Calculated properties

Within MACE-MPA-0 (machine-learned potential), a Ti dopant on an In site (TiIn) in ordered In0.25Al0.75N in P3m1 (substitution level 1/4) is found to have a substitution energy of -3.57 eV.

Within HSE06@PBE, a (0 0 1)-oriented surface of ordered Ge0.5Si0.5O2 in P21 (slab thickness = 21.1 Å) is found to have an ionization potential of 9.41 eV.

Within DFT (PBEsol), a (0 0 1)-oriented surface of NaCl-type AlAs (slab thickness = 10.5 Å) is found to have a mean distance to the nearest neighbour of 2.560 Å, a distance between the film's outermost nuclei of 8.229 Å and a shortest distance between two atoms of 2.540 Å.

A (11-20)-oriented surface of ordered GaP0.8As0.2 in R3m (slab thickness = 7.8 Å) was studied in DFT (r2SCAN), where its ionization potential equals 5.51 eV.

Within DFT (PBE), a two-dimensional crystal of Zn4PbGe3O8 (remark: doubtful: the cell and its end members may not have kept one structure) is found to have an energy of mixing from ZnPbO2 and ZnGeO2 as such sheets of -19.26 meV/atom.

HgMgS2 in P3m1 was studied in HSEsol, where its computed widest gap near the Fermi level equals 1.658 eV and its computed gap between filled and empty levels equals 1.658 eV.

Neutral antisite Al on the Ga sublattice (AlGa) in GaAlInN3 in P3m1 (vs. pure elements, 24 atoms/cell) was studied in MACE-MPA-0+D3(BJ) (machine-learned potential), where its formation energy equals -2.21 eV.

AuInSn in Amm2 was studied in optB88-vdW (remark: doubtful: it includes the strain energy of another functional's geometry), where its formation energy equals -0.10 eV/atom.